DFT results

HSE06 run on bixbyite In2O3 (Ia-3), interstitial N, charge 0, spin 1/2, about C1 symmetry, nucleus: In with 6 O at 2.12 to 2.34 Å and 1 N at 2.13 Å, 2.13 Å from the atom with the most spin finished: C_Q(¹¹⁵In) = -221 MHz, asymmetry of the EFG tensor = 0.10, site spin magnetisation (Voronoi-cell integration) = -0.002 electrons, s-orbital spin population in the atom's PAW sphere = -0.003 electrons, local p-channel spin population (PAW-sphere projection) = -0.003 electrons
HSE06 run on IGZO (InGaZnO4) (#10), Zn_Ga defect, Ga and Zn ordered in rows, charge 0, spin 1/2, about Cs symmetry, nucleus: In with 6 O at 2.15 to 2.25 Å, 3.15 Å from the atom with the most spin finished: C_Q(¹¹⁵In) = 193 MHz, asymmetry of the EFG tensor = 0.50, site spin magnetisation (Voronoi-cell integration) = -0.002 electrons, s-orbital spin population in the atom's PAW sphere = -0.001 electrons, local p-channel spin population (PAW-sphere projection) = -0.001 electrons